Computed values

Within harmonic transition-state theory on optB88-vdW//rev-vdW-DF2, bond scission in Al(CH3)3* to give Al(CH3)2* and CH3* on Al-terminated RuAl(100) with a pre-existing F adlayer of 13.0 atoms per nm² (1.07 nm² cell) (remark: the same calculation in rev-vdW-DF2 missed its lab check on clean surfaces' barriers; the surface itself rearranges; the layer rearranges into a higher form than its reference, and a lower one may exist; an earlier saddle may be higher) is found to have a log10 of the forward rate constant in s⁻¹ at 200 °C of 10.0, a log10 of the forward rate constant in s⁻¹ at 300 °C of 10.4, a log10 of the forward rate constant in s⁻¹ at 400 °C of 10.6 and a log₁₀(k_−1/s⁻¹), reverse step, per site with θ = 1 for each reacting adsorbate, T = 300 °C of 3.4.

Within harmonic transition-state theory on rev-vdW-DF2, NH* → H* + N* on D0₂₃-ZrAl3(110), Al termination (remark: this method missed its lab check on barriers) is found to have a log10 of the forward rate constant in s⁻¹ at 200 °C of -0.1, a log10 of the forward rate constant in s⁻¹ at 300 °C of 2.3, a log10 of the forward rate constant in s⁻¹ at 400 °C of 3.9 and a log₁₀(k_−1/s⁻¹), reverse step, per site with θ = 1 for each reacting adsorbate, T = 300 °C of 2.8.

Within harmonic transition-state theory on RPBE//rev-vdW-DF2, the reaction CH3C(CH2)2NH2* → CH3C(CH)(CH2)NH2* + H* on Pt(111) is found to have a log10 of the forward rate constant in s⁻¹ at 200 °C of -0.7, a log10 of the forward rate constant in s⁻¹ at 300 °C of 1.7, a log10 of the forward rate constant in s⁻¹ at 400 °C of 3.4 and a log₁₀(k_−1/s⁻¹), reverse step, per site with θ = 1 for each reacting adsorbate, T = 300 °C of 7.4.

Within harmonic transition-state theory on optB88-vdW//rev-vdW-DF2, the reaction SiH3CH3* → SiH2CH3* + H* on Si-terminated tetragonal MoSi2(112) precovered with 6.5 Br per nm² (1.24 nm² cell) (remark: the same calculation in rev-vdW-DF2 missed its lab check on clean surfaces' barriers; the surface itself rearranges; the layer has a lower arrangement that the search missed; the layer rearranges into a higher form than its reference, and a lower one may exist) is found to have a log10 of the forward rate constant in s⁻¹ at 200 °C of -2.3, a log10 of the forward rate constant in s⁻¹ at 300 °C of 0.1 and a log10 of the forward rate constant in s⁻¹ at 400 °C of 1.7.

Within harmonic transition-state theory on optB88-vdW//rev-vdW-DF2, the Langmuir–Hinshelwood step Ru(acac)3* + H* → Ru(acac)2* + Hacac* over Ru(10-11) (Hacac: acetylacetone (enol), acac: acetylacetonate) (remark: the same calculation in rev-vdW-DF2 missed its lab check on barriers; close to its periodic image, so may depend on the cell's size; the saddle is only one stage's, and another may be higher; the barrier may be far too high, as the path may not begin at the reactant's lowest pose; DFT didn't follow the whole path) is found to have a log10 of the forward rate coefficient in s⁻¹ per surface site at 200 °C, for unit coverages of the reactants of -2.3, a log10 of the forward rate coefficient in s⁻¹ per surface site at 300 °C, for unit coverages of the reactants of 0.4, a log10 of the forward rate coefficient in s⁻¹ per surface site at 400 °C, for unit coverages of the reactants of 2.4 and a log₁₀(k_−1/s⁻¹), reverse step, per site with θ = 1 for each reacting adsorbate, T = 300 °C of 2.6.

the reaction CHOH* → CH* + OH* on Si-terminated HfSi(210) (axes b < c < a) was studied in harmonic transition-state theory on optB88-vdW//rev-vdW-DF2 (remark: the same calculation in rev-vdW-DF2 missed its lab check on barriers), where its log10 of the forward rate constant in s⁻¹ at 200 °C equals 11.8, its log10 of the forward rate constant in s⁻¹ at 300 °C equals 12.1, its log10 of the forward rate constant in s⁻¹ at 400 °C equals 12.3 and its log₁₀(k_−1/s⁻¹), reverse step, per site with θ = 1 for each reacting adsorbate, T = 300 °C equals -2.6.

the reaction SiCl3I* → SiCl2I* + Cl* on Ni/Si-terminated NiSi(010) (axes b < a < c) was studied in harmonic transition-state theory on optB88-vdW//rev-vdW-DF2 (remark: the same calculation in rev-vdW-DF2 missed its lab check on barriers; only an estimate, as no saddle converged), where its log10 of the forward rate constant in s⁻¹ at 200 °C equals 10.6, its log10 of the forward rate constant in s⁻¹ at 300 °C equals 10.9, its log10 of the forward rate constant in s⁻¹ at 400 °C equals 11.1, its log₁₀(k_−1/s⁻¹), reverse step, per site with θ = 1 for each reacting adsorbate, T = 300 °C equals -0.6 and its log₁₀ of the surface reaction probability per collision from the gas phase at 300 °C equals -0.3.

Within harmonic transition-state theory on optB88-vdW//rev-vdW-DF2, the step in which adsorbed CHCHCCHO and adsorbed O react to give adsorbed CHCHCCO and adsorbed OH on Rh(100) (remark: the same calculation in rev-vdW-DF2 missed its lab check on barriers) is found to have a log10 of the forward rate coefficient in s⁻¹ per surface site at 200 °C, for unit coverages of the reactants of -2.5, a log10 of the forward rate coefficient in s⁻¹ per surface site at 300 °C, for unit coverages of the reactants of 0.2, a log10 of the forward rate coefficient in s⁻¹ per surface site at 400 °C, for unit coverages of the reactants of 2.1 and a log₁₀(k_−1/s⁻¹), reverse step, per site with θ = 1 for each reacting adsorbate, T = 300 °C of 0.6.

Within harmonic transition-state theory on rev-vdW-DF2, the reaction RhCl(CO)2* → Rh(CO)2* + Cl* on Al/Rh-terminated RhAl(110) precovered with 4.0 C2H5 per nm² (1.01 nm² cell) (remark: this method missed its lab check on clean surfaces' barriers; may be too fast, as any rise to the separated fragments isn't counted) is found to have a log10 of the forward rate constant in s⁻¹ at 200 °C of 11.8, a log10 of the forward rate constant in s⁻¹ at 300 °C of 12.0, a log10 of the forward rate constant in s⁻¹ at 400 °C of 12.1 and a log₁₀ of the reaction probability per gas-surface collision at 300 °C, without blocking by the layer of 0.0.

the elementary step Ir(cod)(ads) + O(ads) → Ir(cyclo[CCH2CH2CHCHCH2CH2CH])(ads) + OH(ads) on Ir(100) (cod: 1,5-cyclooctadiene) was studied in harmonic transition-state theory on r2SCAN+rVV10//rev-vdW-DF2 (remark: the same calculation in rev-vdW-DF2 missed its lab check on barriers), where its log10 of the forward rate coefficient in s⁻¹ per surface site at 200 °C, for unit coverages of the reactants equals 6.2, its log10 of the forward rate coefficient in s⁻¹ per surface site at 300 °C, for unit coverages of the reactants equals 7.3, its log10 of the forward rate coefficient in s⁻¹ per surface site at 400 °C, for unit coverages of the reactants equals 8.0 and its log₁₀(k_−1/s⁻¹), reverse step, per site with θ = 1 for each reacting adsorbate, T = 300 °C equals 3.5.

the dissociation of adsorbed CH3CH2I into adsorbed CH2CH2I and H on Mo(110) with 2.3 preadsorbed Cp ligands per nm² (1.75 nm² cell) was studied in harmonic transition-state theory on r2SCAN+rVV10//rev-vdW-DF2 (remark: the same calculation in rev-vdW-DF2 missed its lab check on clean surfaces' barriers; the saddle is mainly another motion than the bond's breaking; further bonds break past the saddle), where its log10 of the forward rate constant in s⁻¹ at 200 °C equals 11.5, its log10 of the forward rate constant in s⁻¹ at 300 °C equals 11.7 and its log10 of the forward rate constant in s⁻¹ at 400 °C equals 11.9.

the reaction Ni(CH2CHCH2)(Cp)* → Ni(Cp)* + CH2CHCH2* on Si-terminated NiSi2(111) precovered with 5.2 H per nm² (1.15 nm² cell) was studied in harmonic transition-state theory on rev-vdW-DF2 (remark: this method missed its lab check on clean surfaces' barriers; the layer rearranges into a higher form than its reference, and a lower one may exist; DFT didn't follow the whole path; may be too fast, as any rise to the separated fragments isn't counted), where its log10 of the forward rate constant in s⁻¹ at 200 °C equals 8.5, its log10 of the forward rate constant in s⁻¹ at 300 °C equals 9.5, its log10 of the forward rate constant in s⁻¹ at 400 °C equals 10.2 and its log₁₀ of the reaction probability per gas-surface collision at 300 °C, without blocking by the layer equals 0.0.